formula & symmetry & functional & remark & ΔE$_{f}$ [eV/atom] \\
\hline
trigonal ordered Mg$_{0.5}$Cd$_{0.25}$Zn$_{0.25}$O & #156 & PBE & - & -1.88 \\
Si2C & Pm & MS2 & doubtful: it includes the strain energy of another functional's geometry & 0.54 \\